DFT results

CsRbSi2Te4 [Fmm2, No. 42] by r²SCAN → incompressibility 9 GPa
RaPd5 [P6/mmm, No. 191] by GGA-PBEsol → incompressibility 119 GPa
Cs3Mg2Cl7 [I4/mmm, No. 139] by r²SCAN → incompressibility 25 GPa
(NH4)3KSn4F12 [P1, No. 1] by r²SCAN → incompressibility 10 GPa